First-principles data

formula	symmetry	functional	remark	net magnetic moment [μB per atom]
CoW₂MgP₄	P2₁/m, monoclinic	r2SCAN+rVV10	-	0.00
V₂KTe₂	I4/mmm, tetragonal	r2SCAN+rVV10	-	0.00
In₅Ge₃	P2₁/m, monoclinic	r²SCAN	-	0.00
Nb₂YO₆	Pnma, orthorhombic	r²SCAN	the magnetic order is undecided	0.11